{"formula": "MgAc₂O₄", "sg": "I4/mmm, No. 139", "case": "(100)-oriented surface, 3.9 Å film", "xc": "SOGGA", "ionization energy [eV]": 4.11}
{"formula": "IrAsTe", "sg": "P2₁/c, No. 14", "case": "(001)-oriented surface, 12.4 Å film", "xc": "LDA", "ionization energy [eV]": 4.99}
{"formula": "Sr₆SeTe₅", "sg": "C2/m, No. 12", "case": "(010)-oriented surface, 13.9 Å film", "xc": "r2SCAN", "ionization energy [eV]": 4.43}
{"formula": "MgCu2Se2", "case": "(11-20) film, about 8 Å thick (on the ordered crystal's own axes)", "xc": "r2SCAN", "ionization energy [eV]": 5.03}
{"formula": "Sc₄N₂Se₃", "sg": "C2/m, No. 12", "case": "(010)-oriented surface, 7.3 Å film", "xc": "LDA", "ionization energy [eV]": 5.08}
{"formula": "Zn₂SnGeAs₄", "sg": "I4̄, No. 82", "case": "(100)-oriented surface, 11.5 Å film", "xc": "r²SCAN+D3(BJ)", "ionization energy [eV]": 5.21}
{"formula": "FeAlO₄", "sg": "I4₁md, No. 109", "case": "(110)-oriented surface, 8.7 Å film", "xc": "r2SCAN", "remark": "not the ground state", "ionization energy [eV]": 7.93}
{"formula": "BaCu2HfSe4", "sg": "I222", "case": "(001) surface, 8.5 Å film", "xc": "HSE06", "ionization energy [eV]": 6.01}